[hybrid DFT (HSE06)] tetragonal SnScLa2N (P4/mmm), on the lattice of La2YSnN: average DOS within approximately ±0.2 eV of the Fermi level = 0.829 states/eV per atom
[rVV10] HfZrSe2Te2 (Cm): average DOS within approximately ±0.2 eV of the Fermi level = 0.201 states/eV per atom
[PBEsol+SOC] tetragonal NiCoLaAs2 (I-4m2), -2% uniaxial strain along [001]: average DOS within approximately ±0.2 eV of the Fermi level = 0.850 states/eV per atom, largest local spin magnetic moment μ_spin = 0.410 μB, maximum absolute m_orb over all atomic sites = 0.055 μB
[DFT (PBEsol)] tetragonal CoLaBaO4 (I4mm): average DOS within approximately ±0.2 eV of the Fermi level = 0.381 states/eV per atom, spin polarisation near the Fermi level = -68.60 %, polycrystalline shear modulus in the Voigt-Reuss-Hill approximation = 57.60 GPa, Hill-averaged Young's modulus = 148.8 GPa, second-order elastic constant C11 = 226.3 GPa, second-order elastic constant C12 = 116.2 GPa
[HSEsol] orthorhombic Al2InBaGe (Imm2): average DOS within approximately ±0.2 eV of the Fermi level = 0.273 states/eV per atom
[PBEsol+D3(BJ)-ATM] cubic InRh2Mg (Fm-3m): average DOS within approximately ±0.2 eV of the Fermi level = 0.323 states/eV per atom
[hybrid DFT (HSE06)] TiCo2Pt (P4/mmm), -2.25% biaxial strain in the (001) plane (remark: doubtful): average DOS within approximately ±0.2 eV of the Fermi level = 0.244 states/eV per atom, spin polarisation near the Fermi level = -64.99 %, largest local spin magnetic moment μ_spin = 1.656 μB
[DFT (r2SCAN)] K2NiF4-type RuBa2O4 (I4/mmm): average DOS within approximately ±0.2 eV of the Fermi level = 0.575 states/eV per atom